We ran transition-state theory on optB88-vdW//r²SCAN+rVV10 on the reaction O-H* + Ru(tmm)(CO)3 → O-Ru(CO)3(tmm·H)* (Ru(tmm)(CO)3 = tricarbonyl(trimethylenemethane)ruthenium) at a full inhibitor layer of (dimethylamino)trimethylsilane (bound by SiMe3(NMe2) + H* → SiC3H9* + C2H7N; 3.4 per nm²), less one molecule per cell, on amorphous TiO2 with 4.1 OH per 100 Å² of surface (supercell area 1.46 nm², p_gas = 10 Pa) (remark: not checked against measurements; one patch of a glass that a learned potential made; with estimated vibrations) and found that its Arrhenius activation energy of the reaction from the adsorbed state at 250 °C is 0.57 eV, its log10 of the rate constant from the adsorbed state in s⁻¹ at 250 °C is 5.9, its log10 of the reverse rate constant in s⁻¹ at 250 °C is 3.7 and its base-10 logarithm of the per-site forward rate in s⁻¹ at 250 °C, assuming no reverse reaction is -1.3.
We ran transition-state theory on r²SCAN+rVV10 on the reaction [C2H3O2]* + Ru(EtCp)2 → EtCp* + [C2H3O2]Ru(EtCp)* (Ru(EtCp)2 = bis(ethylcyclopentadienyl)ruthenium) at a full inhibitor layer of acetic acid (bound by AcOH + OH* → C2H3O2* + H2O; 5.4 per nm²) on amorphous Al2O3 with 7.2 OH per 100 Å² of surface (supercell area 1.11 nm², p_gas = 10 Pa) (remark: not checked against measurements; crowded by its periodic images; from a constrained structure, not a true saddle; one patch of a glass that a learned potential made; the reference layer relaxed to a lower form; the slab has a lower form; with estimated vibrations) and found that its Arrhenius activation energy of the reaction from the adsorbed state at 250 °C is 5.13 eV, its base-10 logarithm of the Arrhenius A factor for reaction from the adsorbed precursor state in s⁻¹ at 250 °C is 11.9 and its log10 of the rate constant from the adsorbed state in s⁻¹ at 250 °C is -37.6.
We ran transition-state theory on ωB97M-V//r²SCAN+rVV10 on the reaction PH3 → PH2* + H* (with the H going to the surface's O, opening one of the surface's Si-O bonds) on amorphous SiO2 with 4.1 OH per 100 Å² of surface (supercell area 1.45 nm², p_gas = 10 Pa) (remark: r2SCAN+rVV10 missed its lab check on sticking probabilities; one patch of a glass that a learned potential made; the slab has a lower form) and found that its Arrhenius activation energy of the reaction from the adsorbed state at 250 °C is 2.49 eV, its log10 of the rate constant from the adsorbed state in s⁻¹ at 250 °C is -12.1, its log10 of the reverse rate constant in s⁻¹ at 250 °C is 0.2 and its base-10 logarithm of the per-site forward rate in s⁻¹ at 250 °C, assuming no reverse reaction is -19.0.
When the reaction MoO2Cl2 → MoOCl2* + O* at a full inhibitor layer of 3-hexyne (bound by hexyne → C6H9* + ½ H2; 3.4 per nm²) on bare W(110) (1.48 nm² cell, gas at 10 Pa) is calculated with transition-state theory on optB88-vdW//r²SCAN+rVV10 (remark: not checked against measurements; from a constrained structure, not a true saddle; the top may be a constrained point on the way into the layer; with estimated vibrations), the Arrhenius activation energy of the reaction from the adsorbed state at 400 °C is 0.58 eV, the log10 of the rate constant from the adsorbed state in s⁻¹ at 400 °C is 7.7, the log10 of the reverse rate constant in s⁻¹ at 400 °C is -7.3 and the log10 γ (γ = reaction probability per collision) at 400 °C is -4.8.
When the reaction [C2H6N]* + Ru(EtCp)(dmpd) → dmpd* + [C2H6N]Ru(EtCp) (Ru(EtCp)(dmpd) = (2,4-dimethylpentadienyl)(ethylcyclopentadienyl)ruthenium) at a full inhibitor layer of bis(dimethylamino)dimethylsilane (bound by SiMe2(NMe2)2 → SiC4H12N* + C2H6N*; 1.1 per nm²) on bare TiN(100) (1.78 nm² cell, gas at 10 Pa) is calculated with transition-state theory on r²SCAN+rVV10 (remark: not checked against measurements; a higher saddle may lie on the way; a structure isn't fully relaxed; an upper limit; from a constrained structure, not a true saddle; its electronic state is in doubt; the true top may be higher; with estimated vibrations), the Arrhenius activation energy of the reaction from the adsorbed state at 250 °C is 3.68 eV, the base-10 logarithm of the Arrhenius A factor for reaction from the adsorbed precursor state in s⁻¹ at 250 °C is 13.6 and the log10 of the rate constant from the adsorbed state in s⁻¹ at 250 °C is -21.9.
When the reaction WF5* + H2 → WHF4* + HF on NH2/NH-terminated a-Si3N4 (4.3 and 4.3 groups/nm², respectively) following N–H* + WF6(g) → N–WF5* + HF(g) (supercell area 1.16 nm², p_gas = 10 Pa) is calculated with transition-state theory on optB88-vdW//r²SCAN+rVV10 (remark: not checked against measurements; its edge-sharing tetrahedra may be unusually reactive; one patch of a glass that a learned potential made; the precursor's own reaction is doubtful; the products lie above the transition state; the slab has a lower form), the Arrhenius activation energy of the reaction from the adsorbed state at 250 °C is 0.97 eV, the log10 of the rate constant from the adsorbed state in s⁻¹ at 250 °C is 0.5 and the log10 γ (γ = reaction probability per collision) at 250 °C is -15.6.
We ran transition-state theory on r²SCAN+rVV10 on the reaction Hf(NMe2)4 → HfC8H24N4(H)* (in which the surface's O-H bond parts, with what it took from the surface in brackets; Hf(NMe2)4 = tetrakis(dimethylamido)hafnium) at a full inhibitor layer of aniline (bound by aniline + OH* → C6H6N* + H2O; 4.2 per nm²) on amorphous HfO2 with 6.7 OH per 100 Å² of surface (supercell area 1.19 nm², p_gas = 10 Pa) (remark: not checked against measurements; one patch of a glass that a learned potential made; with estimated vibrations) and found that its Arrhenius activation energy of the reaction from the adsorbed state at 250 °C is 1.26 eV, its base-10 logarithm of the Arrhenius A factor for reaction from the adsorbed precursor state in s⁻¹ at 250 °C is 9.0, its log10 of the rate constant from the adsorbed state in s⁻¹ at 250 °C is -3.1 and its base-10 logarithm of the per-site forward rate in s⁻¹ at 250 °C, assuming no reverse reaction is -12.3.
When the reaction Hf(NMe2)4 → C8H23HfN4* + H* (by C-H scission; Hf(NMe2)4 = tetrakis(dimethylamido)hafnium) at a full inhibitor layer of ethanethiol (bound by EtSH → C2H5S* + ½ H2; 6.3 per nm²) on Ru (0001), bare (supercell area 1.57 nm², p_gas = 10 Pa) is calculated with transition-state theory on rev-vdW-DF2//r²SCAN+rVV10 (remark: not checked against measurements; with estimated vibrations), the Arrhenius activation energy of the reaction from the adsorbed state at 250 °C is 2.65 eV, the log10 of the rate constant from the adsorbed state in s⁻¹ at 250 °C is -16.9 and the log10 γ (γ = reaction probability per collision) at 250 °C is -32.3.
We ran transition-state theory on optB88-vdW//r²SCAN+rVV10 on the reaction N-H* + SiMe3(NMe2) → N-SiMe3* + HNMe2 (SiMe3(NMe2) = (dimethylamino)trimethylsilane) on NH2- and H-passivated Si(100)-(2×1) with one of each on every dimer and the NH2 groups lined up on a single side of the row (supercell area 1.18 nm², p_gas = 10 Pa) (remark: r2SCAN+rVV10 missed its lab check on sticking probabilities) and found that its Arrhenius activation energy of the reaction from the adsorbed state at 250 °C is 1.24 eV, its log10 of the rate constant from the adsorbed state in s⁻¹ at 250 °C is -1.3, its log10 of the reverse rate constant in s⁻¹ at 250 °C is -3.0 and its log10 γ (γ = reaction probability per collision) at 250 °C is -13.0.
When the reaction MoCl5 → MoCl4* + Cl* on Cu (111), bare (supercell area 0.88 nm², p_gas = 10 Pa) is calculated with transition-state theory on optB88-vdW//r²SCAN+rVV10 (remark: r2SCAN+rVV10 missed its lab check on sticking probabilities), the Arrhenius activation energy of the reaction from the adsorbed state at 250 °C is 0.24 eV, the log10 of the rate constant from the adsorbed state in s⁻¹ at 250 °C is 10.4, the log10 of the reverse rate constant in s⁻¹ at 250 °C is 8.7 and the base-10 logarithm of the per-site forward rate in s⁻¹ at 250 °C, assuming no reverse reaction is 4.1.